First-principles data

At the r2SCAN level, a dilute Al impurity in intermetallic ZrNi2Zn20 (space group Fd-3m, no. 227) (remark: it replaces Zn) shows an enthalpy of solution at saturation of 0.00 eV and a solute-induced volume change of 0.3 Å³ per solute atom.

According to r2SCAN, a dilute Ga impurity in BaMg2Ge2 (barium magnesium germanide) (space group I4/mmm, no. 139) (remark: it replaces Ge) has an enthalpy of solution at saturation of 0.11 eV and a solute-induced volume change of 2.0 Å³ per solute atom.

According to r2SCAN, a dilute Al impurity in Zr5Te4 (zirconium telluride) (space group I4/m, no. 87) (remark: it replaces Te) has an enthalpy of solution at saturation of 1.72 eV and a solute-induced volume change of -1.3 Å³ per solute atom.

At the r2SCAN level, a dilute Sn impurity in L10 MnPd (space group P4/mmm, no. 123) (remark: it replaces Mn) shows an enthalpy of solution at saturation of 0.75 eV and a solute-induced volume change of 7.7 Å³ per solute atom.

According to r2SCAN, a dilute Al impurity in CaV3Sb4 (calcium vanadium antimonide) (space group Fmmm, no. 69) (remark: it replaces Sb) has an enthalpy of solution at saturation of 0.48 eV and a solute-induced volume change of -9.7 Å³ per solute atom.

According to r2SCAN, a dilute Si impurity in L10 MnIr (remark: it replaces Mn) has an enthalpy of solution at saturation of 0.20 eV and a solute-induced volume change of -0.1 Å³ per solute atom.

According to r2SCAN, a dilute Te solute in ZrCuGe2 (space group P4/nmm) (remark: it replaces Ge) has an enthalpy of solution at saturation of 0.70 eV and a solute-induced volume change of 8.5 Å³ per solute atom.

According to r2SCAN, a dilute Rh impurity in La10Si8O3 (space group P6/mmm, no. 191) (remark: it replaces Si) has an enthalpy of solution at saturation of 0.32 eV and a solute-induced volume change of -1.3 Å³ per solute atom.

At the r2SCAN level, a dilute Mo solute in Mn4Al11 (space group P-1) (remark: it replaces Mn) shows an enthalpy of solution at saturation of 0.36 eV and a solute-induced volume change of 9.8 Å³ per solute atom.

At the r2SCAN level, a dilute Bi solute in Y3Pd2Si3 (space group Cmcm) (remark: it replaces Si) shows an enthalpy of solution at saturation of 0.81 eV and a solute-induced volume change of 12.4 Å³ per solute atom.

According to r2SCAN, a dilute Mg solute in theta-CuAl2 (space group I4/mcm) (remark: it replaces Al) has an enthalpy of solution at saturation of 0.45 eV and a solute-induced volume change of 4.2 Å³ per solute atom.

At the r2SCAN level, a dilute Zn impurity in Ti2AlN (titanium aluminum nitride) (space group P63/mmc, no. 194) (remark: it replaces Al) shows an enthalpy of solution at saturation of 0.13 eV and a solute-induced volume change of -0.1 Å³ per solute atom.

At the r2SCAN level, a dilute Ga impurity in α-WSi2 (remark: it replaces Si) shows an enthalpy of solution at saturation of 0.13 eV and a solute-induced volume change of 2.3 Å³ per solute atom.

According to r2SCAN, a dilute W impurity in ThRh2Ge2 (thorium rhodium germanide) (space group I4/mmm, no. 139) (remark: it replaces Rh) has an enthalpy of solution at saturation of 1.07 eV and a solute-induced volume change of 4.5 Å³ per solute atom.

At the r2SCAN level, a dilute Rh impurity in fluorite-type PtSn2 (remark: it replaces Pt) shows an enthalpy of solution at saturation of -0.11 eV, a solute-induced volume change of -6.0 Å³ per solute atom and a vacancy–solute binding energy at the most strongly binding neighbor site of -0.27 eV.

According to r2SCAN, a dilute Si impurity in AlB2-type TaB2 (remark: it replaces B) has an enthalpy of solution at saturation of 3.25 eV, a solute-induced volume change of 8.8 Å³ per solute atom and a vacancy–solute binding energy at the most strongly binding neighbor site of 1.21 eV.

According to r2SCAN, a dilute Si impurity in gamma-Cu9Ga4 (remark: it replaces Cu) has an enthalpy of solution at saturation of -0.13 eV and a solute-induced volume change of 1.1 Å³ per solute atom.

According to r2SCAN, a dilute Au solute in Sn3Ge (space group P-4m2) (remark: it replaces Ge) has an enthalpy of solution at saturation of 0.70 eV and a solute-induced volume change of -0.2 Å³ per solute atom.

At the r2SCAN level, a dilute Ga impurity in intermetallic Y5Sn3 (space group P63/mcm, no. 193) (remark: it replaces Sn) shows an enthalpy of solution at saturation of 0.01 eV and a solute-induced volume change of -6.0 Å³ per solute atom.

According to r2SCAN, a dilute Sr impurity in Ba4Si23 (barium silicide) (space group Pm-3n, no. 223) (remark: it replaces Ba) has an enthalpy of solution at saturation of -0.37 eV and a solute-induced volume change of -4.5 Å³ per solute atom.

At the r2SCAN level, a dilute Cu solute in Ta3B2 (space group P4/mbm) (remark: it replaces B) shows an enthalpy of solution at saturation of 1.03 eV and a solute-induced volume change of 7.6 Å³ per solute atom.

According to r2SCAN, a dilute N substitutional on O (NO) in rutile-type IrO2 has an enthalpy of solution at saturation of 0.50 eV and a solute-induced volume change of -0.1 Å³ per solute atom.

At the r2SCAN level, a dilute Rh solute in TiAl3 (space group I4/mmm) (remark: it replaces Ti) shows an enthalpy of solution at saturation of 0.75 eV and a solute-induced volume change of -4.9 Å³ per solute atom.

According to r2SCAN, a dilute As impurity in CaAg2Ge2 (calcium silver germanide) (space group I4/mmm, no. 139) (remark: it replaces Ge) has an enthalpy of solution at saturation of 0.50 eV and a solute-induced volume change of 2.1 Å³ per solute atom.